{"formula": "amorphous Si2N2O with surface coverages of 1.7 nm⁻² for NH2, 3.4 nm⁻² for OH and 3.4 nm⁻² for NH", "case": "reaction GeH4 → GeH3* + H* (with the H going to the surface's N or O, opening one of the surface's Si-N bonds), 1.18 nm² surface unit cell", "xc": "rev-vdW-DF2//r2SCAN+rVV10", "remark": "not checked against measurements; its edge-sharing tetrahedra may be unusually reactive; one patch of a glass that a learned potential made; the slab has a lower form", "reaction energy (from the separated reactants to the adsorbed products) [eV]": -0.14}
{"formula": "gas-phase reaction ZrI4 + H2S → ZrI3(SH) + HI", "xc": "transition-state theory on ωB97M-V//PBE0-D3(BJ)", "remark": "not checked against measurements; the barrier from the reactants' complex may be much higher", "log10 of the rate per molecule in s⁻¹ under 100 Pa of the co-reactant (200 °C)": -4.3, "log10 of the rate per molecule in s⁻¹ under 100 Pa of the co-reactant (300 °C)": -2.9, "log10 of the rate per molecule in s⁻¹ under 100 Pa of the co-reactant (400 °C)": -1.9}
{"formula": "tetragonal SrTiO3", "sg": "I4/mcm", "case": "interstitial H, charge +1, atom: O with 1 H at 0.97 Å, 2 Ti at 2.11 Å and 4 Sr at 2.65 to 3.03 Å, 1.0 Å from the defect", "xc": "r2SCAN ΔSCF", "remark": "such values missed their lab check", "core-level O 1s binding-energy shift (relative to the same site in the perfect crystal) [eV]": 2.15, "core-level O 1s binding-energy shift (relative to the mean over O's sites in the perfect crystal) [eV]": 2.14, "initial-state part of the O 1s shift (relative to the same site in the perfect crystal) [eV]": 1.20, "final-state (screening) part of the O 1s shift (relative to the same site in the perfect crystal) [eV]": 0.95}
{"formula": "wurtzite CoO(0001) with 5.7 bridging OH per nm² (a model of native cobalt oxide)", "case": "reaction HfCl4 → HfCl3* + Cl* at a full inhibitor layer of butanethiol (bound by BuSH + OH* → C4H9S* + H2O; 5.7 per nm²), 1.40 nm² supercell, gas pressure 10 Pa", "xc": "transition-state theory on rev-vdW-DF2//r2SCAN+rVV10", "remark": "not checked against measurements; a structure isn't fully relaxed; from a constrained structure, not a true saddle; this method nearly closes the oxide's gap; with estimated vibrations", "log10 of the rate constant of the reaction from the adsorbed state in s⁻¹ (250 °C)": -19.5}
{"formula": "the aqueous equilibrium [MoO3(OH)]⁻ + C9H7NO ⇌ [MoO3(C9H6NO)(H2O)]⁻", "case": "ligand, in any protonation state: 8-hydroxyquinolinate", "xc": "ωB97M-V/SMD//B3LYP-D4 with 12 explicit outer waters", "remark": "not checked against measurements, and ωB97M-V/SMD's mean absolute error on binding constants is 1.8 log units", "log10 of the equilibrium constant at 25 °C": 5.5, "standard Gibbs energy of reaction at 25 °C [kJ/mol]": -31.4}
{"formula": "the gas-phase ion-pair formation e⁻ + SiH2(CO) → SiH(CO)⁺ + H⁻ + e⁻", "xc": "PBE0-D3(BJ)//ωB97X-D3(BJ)", "remark": "not checked against measurements", "thermochemical threshold energy at 0 K [eV]": 10.62}
{"formula": "fluorinated anatase TiO2(001), with 4.7 terminal F per nm²", "case": "etch step HF(g) → F (on 1 Ti) + H (on 1 O) (HF splitting its H-F bond, starting over Ti and O), 1.28 nm² cell", "xc": "ωB97M-V//r2SCAN+rVV10", "remark": "not checked against measurements", "adsorption energy before reaction (negative if bound) [eV]": -0.32, "reaction energy (from the separated reactants to the product) [eV]": -0.88}
{"formula": "AlN (aluminum nitride)", "sg": "#186", "case": "N primary knock-on atom (PKA), wurtzite structure, bonded to 4 Al, 192-atom cell at 0 K", "xc": "r2SCAN molecular dynamics", "remark": "not checked against measurements", "mean threshold displacement energy (for any lasting damage, over 6 random directions) [eV]": 35.9, "lowest threshold displacement energy (for any lasting damage, of 12 directions tried) [eV]": 15.0, "mean threshold displacement energy (for a Frenkel pair, not necessarily of the struck atom, over 6 random directions) [eV]": 35.9, "lowest threshold displacement energy (for a Frenkel pair, not necessarily of the struck atom, of 12 directions tried) [eV]": 15.0}
{"formula": "amorphous Si3N4, surface groups: 4.3 NH2/nm² + 4.3 NH/nm²", "case": "reaction RuO4 → RuO4* (in which the surface's Si-N bond parts) at a full inhibitor layer of CF3COOH (bound by CF3COOH + NH2* → C2O2F3* + NH3; 3.4 per nm²), less one molecule per cell,, 1.16 nm² surface unit cell", "xc": "HSE06-D3(BJ)//r2SCAN+rVV10", "remark": "not checked against measurements; a lower path may exist; a structure isn't fully relaxed; from a constrained structure, not a true saddle; its edge-sharing tetrahedra may be unusually reactive; one patch of a glass that a learned potential made; the slab has a lower form", "transition-state energy (relative to the separated reactants) [eV]": 3.50, "activation barrier (from the adsorbed state) [eV]": 4.10, "shift of the transition-state energy by the inhibitor (inhibited less uninhibited surface, each at its best site) [eV]": 2.95}
{"formula": "amorphous Ga-Zn oxide (Ga:Zn = 1:2)", "case": "Ga atom (bonded to 4 O; 3.80 Å from the defect) (the lower in shift of 2 such) at an O vacancy holding one H (charge -1; as H on metal; the missing O was bonded to 4 Zn; nearest metals Zn at 1.6 Å, Zn at 1.8 Å, Zn at 1.9 Å, Zn at 2.1 Å and Zn at 2.9 Å)", "xc": "r2SCAN", "remark": "not checked against measurements; a learned potential made the glass; it may ionize in a larger cell; metals trap two of the electrons, and in HSE06 such forms are almost never as stable as charge +1; without the cell's charged background, about 0.2 eV higher per unit of positive charge; with the core hole its sign may differ", "initial-state Ga 1s binding-energy shift (relative to its element's mean in the defect-free film) [eV]": -0.78, "initial-state Ga 1s binding-energy shift (relative to the same atom without the defect) [eV]": -0.18}
{"formula": "reaction MoOCl4(g) + 6 SiHCl3(g) + H2(g) → MoSi2(s) + 4 SiCl4(g) + 6 HCl(g) + H2O(g)", "xc": "rev-vdW-DF2", "remark": "this method missed its lab check, putting depositions too far uphill", "electronic reaction energy [eV]": 0.87, "reaction free energy with each gas at 1 bar (200 °C) [eV]": -0.55, "reaction free energy with each gas at 1 bar (300 °C) [eV]": -0.86, "reaction free energy with each gas at 1 bar (400 °C) [eV]": -1.16}
{"formula": "organosilica glass (SiCOH) with Si:CH3 = 3:1 (model composition Si30C10O55H30)", "case": "reaction Si-CH3 + NH3 → Si-NH2 + CH4 of one molecule with one Si-CH3 bond, attack on Si bonded to 3 O and 1 C, cleaving one typical 1.83 Å bond to C that carries 3 H and 1 Si, at 108°, 112° and 113° to that bond", "xc": "r2SCAN on r2SCAN+rVV10 geometries", "remark": "not checked against measurements; the glass is a bond-switching model", "energy of the molecule beside the bond before it reacts (relative to the free gas and the empty glass) [eV]": -0.08}